First-principles data

Compound & Symmetry & System & Functional & Defect formation energy at mid-gap [eV] \\
\hline
ordered CuBSe0.5S1.5 & #5 & vacant Se site, in the growth that favours it most & r2SCAN with HSE06 band edges & 2.32 \\
SrSi7N10 & #7 & vacant Sr site, in the growth that favours it most & r2SCAN with HSE06 band edges & 2.55 \\